Calculated properties

SevenNet-l3i5 (machine-learned potential) predicts that IrCuAl4 (P4/mmm, No. 123) (remark: without LO-TO splitting) has an ω_max(Γ) of 398 cm⁻¹. DFT (r2SCAN) predicts that simple cubic Se (Pm-3m) has a bulk elastic modulus of 78 GPa. In the lab, Se (P3121) shows a bulk modulus of 7.9 GPa (298 K, isothermal, crystalline). DFT-PBEsol predicts that MgV2O4 (Cmcm) (remark: doubtful: it includes the strain energy of another functional's geometry) has an energy per atom referenced to the Imma structure of -32.02 meV/atom. DFT (LDA) predicts that Pb2CGe (R3m) has a cell volume per atom of 25 Å3/atom. TPSS predicts that a two-dimensional crystal of BiInSe3 has a calculated minimum direct energy gap of 1.637 eV. DFT-PBEsol gives SnSiO4 (P2, No. 3) a formation enthalpy of -2.1 eV per atom. DFT-PBEsol predicts that CdZn2P2 (P-42m, No. 111) (at 10 GPa) has a cell volume per atom of 18 Å3/atom. MS2 predicts that Hf3ZrO8 (P-4m2, No. 115) (-2.4% equibiaxial strain in (001)) (remark: doubtful) has a hole effective mass mh* harmonically averaged over directions of 1.176 mₑ. DFT-PBEsol gives Sn2GeSiO8 (C2, No. 5) (-1.5% equibiaxial strain in (001)) a cell volume per atom of 15 Å3/atom. revPBE gives HfMoN2 (P4/nmm, No. 129) an electronic DOS in a window of about ±0.2 eV centered on the Fermi energy of 0.639 states/eV per atom. r²SCAN+rVV10 gives Mo8N5 (P-4m2, No. 115) an electronic DOS in a window of about ±0.4 eV centered on the Fermi energy of 0.573 states/eV per atom. vdW-DF-C09 predicts that SrHfPt2 (Amm2, No. 38) has an electronic DOS in a window of about ±0.2 eV centered on the Fermi energy of 0.497 states/eV per atom and a Fermi velocity averaged over the Fermi surface of 4.562 10⁵ m/s.